Q: What does rev-vdW-DF2 give for adsorbed Rh(CH2CHCH2)(CH2CHCH) on the Si-terminated (011) surface of MnP-type RhSi (axis convention b < a < c) (remark: some starts fell apart, so it may be short-lived)?
A: The shortest bond from adsorbate Rh to surface Si is 2.37 Å, the shortest bond from adsorbate Rh to surface Rh is 2.75 Å, the shortest bond from adsorbate C to surface Si is 1.87 Å, the shortest bond from adsorbate C to surface Rh is 2.21 Å, the longest Rh-C bond length within the adsorbate is 2.50 Å and the longest C-C bond length within the adsorbate is 1.50 Å.